Calculated properties

r2SCAN+SOC gives Li on the Ag site (Li_Ag) (4-fold site) in Ag₂Al₂La (Cmme) (1 out of 12) (remark: doubtful: it includes the strain energy of another functional's geometry) a substitution energy of 0.43 eV.
HSE06 predicts that P on the Sb site (P_Sb) (next to 4 Ga) in As₂Ga₄InSb₃ (Cm) (1 out of 9) has a substitution energy of -0.25 eV.
r2SCAN+rVV10 predicts that Ti substituting for V in NbVFe2 (P4/mmm) (1 in 8) (remark: doubtful) has a substitution energy of -0.25 eV.
PBEsol gives Cu on the Mn site (Cu_Mn) in θ-MnN (I4/mmm) (1 out of 16) a substitution energy of 2.07 eV.
LDA gives S substituting for I (site 2 of 2) in Na2GaI3 (Immm) (1 in 27) (remark: doubtful: it includes the strain energy of another functional's geometry) a substitution energy of 1.40 eV.
PBEsol+D3(BJ) gives Bi on the Cd site (Bi_Cd) in Cd₂HgO₃ (R-3m) (1 out of 8) (remark: doubtful: it includes the strain energy of another functional's geometry) a substitution energy of -0.09 eV.
WC predicts that In on the Pb site (In_Pb) (site 2 of 2) in Pb₃S₄Sn (Cmmm) (1 out of 12) (remark: doubtful: it includes the strain energy of another functional's geometry) has a substitution energy of 0.43 eV.
r2SCAN gives Te on the S site (Te_S) (site 1 of 2) in S₃Sc₂ (Fddd) (1 out of 24) a substitution energy of 1.65 eV.